α-cristobalite SiO2(101) with 4.9 single silanols per nm², etch step (*O)SiF3 + SF4(g) → *OSF3 + SiF4(g) (SF4 breaking the last Si-O back bond; once the site has reacted with 2 HF), 1.63 nm² cell by r2SCAN+rVV10 (remark: not checked against measurements; a better way to the gas may need less) -> E_des of the gaseous product 0.32 eV